According to r²SCAN on r²SCAN+rVV10 geometries, intact adsorbed GaMe3 on hydroxylated MgO(111), with 13.1 bridging OH per nm² (coverage 1.09 per nm²) has a ΔE_vac relative to the adsorbate-free surface of 1.61 eV.
According to rev-vdW-DF2//r²SCAN+rVV10, the reaction SiH2Cl* → SiH2* + Cl* (decomposition of an adsorbed fragment; the group's Cl moves to a surface Ge atom that is three or more bonds from its site, and its Si atom bonds to a surface Ge atom that is two bonds from its site) at the two atoms of one dimer (Ge-SiH2Cl and Ge-Cl) on (001)-(2×1) surface of Ge, clean away from the reaction site (in-plane supercell area 2.56 nm²) (remark: not checked against measurements; the reference surface relaxed to a lower form) has an energy of reaction to the product, lowest-energy site found of 0.14 eV.
At the PBEsol on HSE06 geometries level, an O vacancy (charge 0; 2.2 Å into the amorphous InGaZn4O7 from the interface; nearest its centre are Zn at 1.7 Å, Zn at 1.8 Å and Zn at 1.8 Å) in a stack of amorphous Al2O3 film on amorphous InGaZn4O7 (remark: atoms' shifts narrowly missed their lab check; one small model of the interface) shows a change in initial-state O 1s binding energy caused by the defect at one atom 3.0 Å from its centre of 0.21 eV, a change in initial-state O 1s binding energy caused by the defect at one atom 3.1 Å from its centre of 0.06 eV, a defect-induced initial-state O 1s binding-energy shift averaged over 2 atoms 3.2 Å from the defect center of 0.09 eV, a change in initial-state O 1s binding energy caused by the defect at one atom 3.3 Å from its centre of 0.02 eV, an average initial-state O 1s BE shift due to the defect for the 2 atoms in the lower-valued of 2 groups 3.4 Å from its center of -0.01 eV and a defect-induced ΔEB(O 1s) (initial state, one atom 3.4 Å from the defect center, higher of 2 distinct values there) of 0.07 eV.
According to optB86b-vdW, a bilayer of GaSe-type GaInSe2 (Se-In-Ga-Se from the bottom) on SnSe2 in AbC AccA stacking (sites lettered from the bottom, anions in capitals, strained to a common lattice) (remark: not checked against measurements) has an E_VBM − E_vac (top side) of -5.771 eV and an E_CBM − E_vac (top side) of -5.117 eV.
According to HSE06 ΔSCF, an O atom (bonded to 1 Si at 1.75 Å and 2 Hf at 2.09 to 2.17 Å; 1.9 Å from the defect's centre; 1.2 Å into the amorphous HfSiO4 from the interface) at an O vacancy (charge +2; 2.8 Å into the amorphous HfSiO4 from the interface) in a stack of HfSiO4 on Si(001) (remark: atoms' shifts narrowly missed their lab check; one small model of the interface) has an O 1s core-electron binding energy shift (ΔCEBE), zeroed at the interior average of the amorphous HfSiO4 film without the defect of 1.35 eV.
According to PBEsol + Kubo-Greenwood, a random distribution of Ti on the Ni sublattice of nickel monosilicide (NiSi) (Pnma) (c = 12.0/100 per lattice site, or 24% relative to Ni sites only, static ions, directional average) (remark: the lattice partly rebuilt itself on relaxing; a cell changed shape, which a film might not allow) has a residual electrical resistivity of 190 μΩ-cm and a residual electrical resistivity normalized by defect concentration of 16 μΩ cm per % of sites.
At the HISS level, Si on Ga's site with added H near the interface of Si3N4 on the polar faces of Al0.25Ga0.75N (Al0.25Ga0.75N side of interface 1 with Si3N4 (Al0.25Ga0.75N(0001), metal polarity), distance 3.2 Å) (remark: one site in one model; not checked against measurements) shows a binding energy with respect to free atomic hydrogen for a Fermi level at the Al0.25Ga0.75N conduction-band edge (positive means favourable) of 1.41 eV.
At the HSE06 on r²SCAN geometries level, an O atom (bonded to 3 Ga; 2.09 Å from the defect) at an O vacancy (charge 0; the missing O was bonded to 4 Ga; nearest metals Ga at 2.0 Å, Ga at 2.1 Å, Ga at 2.3 Å, Ga at 2.3 Å and Ga at 3.1 Å) in amorphous-phase Ga2O3 (remark: such values missed their lab check; a learned potential made the glass) shows an electric quadrupole coupling constant C_Q of the O-17 nucleus of 5.33 MHz.
According to PBEsol on r²SCAN geometries, an Co atom inserted into amorphous GeSe (averaged over the lowest-energy site in each cell) (remark: not checked against measurements; a learned potential made the glass; charge or spin leaves the guest in some cells) has an ε(+3/+1) − Ev of 0.14 eV.
According to rev-vdW-DF2 on r²SCAN+rVV10 geometries, one H2 molecule in vitreous ZrSiO4 (at one cell's bottleneck, in a ring of 3 Zr, 3 Si and 6 O atoms, centred 1.27 Å from the nearest atom of the undisturbed glass, closest contact H to O 1.94 Å) (remark: not checked against measurements; a learned potential made the glass; bonds of the glass change) has a permeation energy barrier ΔE_perm (top of the easiest pathway through the glass, with the free gas as zero) of 1.53 eV and an overall diffusion barrier along the optimal minimum-energy path (MEP) through the glass, referenced to the lowest-energy site of 1.51 eV.
According to HSE06-D3(BJ)//r²SCAN+rVV10, the reaction Pd(THF)* + THF(g) → Pd(THF)2* at a top Pd atom (originally bonded to 4 Cl) on α-PdCl2(110) (1.55 nm² cell) (remark: not checked against measurements; a state may be metastable) has an energy change on ligand uptake of -0.56 eV.
At the G0W0@ωB97X-D3(BJ)//ωB97X-D3(BJ) level, gaseous ZnH(tBu) (name: (tert-butyl)hydridozinc) (remark: not checked against measurements) shows a binding energy of occupied level 8, counted from the highest, with levels of like energy grouped of 16.6 eV, a binding energy of occupied level 9, counted from the highest, with levels of like energy grouped of 16.8 eV, a binding energy of occupied level 10, counted from the highest, with levels of like energy grouped of 18.1 eV, a binding energy of occupied level 11, counted from the highest, with levels of like energy grouped of 22.1 eV and a binding energy of occupied level 12, counted from the highest, with levels of like energy grouped of 25.0 eV.
According to binary-encounter-Bethe (BEB) theory on G0W0 levels//ωB97X-D3(BJ), gaseous GaMe(OAc) (name: (acetato)(methyl)gallium) (remark: not checked against measurements) has an ionization rate constant Kiz for Maxwellian electrons at Te = 2 eV of 4.4e-16 m³/s, an ionization rate constant Kiz for Maxwellian electrons at Te = 3 eV of 3e-15 m³/s, an ionization rate constant Kiz for Maxwellian electrons at Te = 5 eV of 1.8e-14 m³/s and an ionization rate constant Kiz for Maxwellian electrons at Te = 10 eV of 9.3e-14 m³/s.
According to HISS, As on Si's site next to Cl on C's site in 4H-SiC (P63mc) (on the hexagonal site of C and the hexagonal site of Si, net spin 0 μB at charge +2 and 1 μB at charge +1, in a metastable form at charge +2) (remark: depends on the cell's size; such values missed their lab check) has a classical (Franck-Condon) emission energy for radiative electron capture at charge +2 of 0.66 eV, a vertical defect-to-conduction-band transition energy, initial charge +1 of 1.86 eV, an Eem for hole capture at q = +1 (vertical, if radiative) of 1.82 eV and an E_abs for hole photoemission to the valence band from q = +2 (vertical) of 3.02 eV.
At the r²SCAN on HSE06 geometries level, Se on C's site in C (Fd-3m) (charge +1, spin 1/2, about Cs symmetry, nucleus: Se with 4 C at 1.79 to 1.84 Å, part of the defect and with the most spin) shows a net unpaired spin inside the atomic Voronoi polyhedron of 0.241 electrons.
At the transition-state theory on r²SCAN+rVV10 with PBEsol's prefactor level, a single Y adatom on Rh(111) (remark: this method missed its lab check on barriers; the slab's magnetism may be an artefact) shows a Γ_hop per path in the easiest direction at 25 °C of 1.7e+09 s⁻¹, a Γ_hop per path in the easiest direction at 100 °C of 7e+09 s⁻¹, a Γ_hop per path in the easiest direction at 250 °C of 3.4e+10 s⁻¹ and a Γ_hop per path in the easiest direction at 400 °C of 8.2e+10 s⁻¹.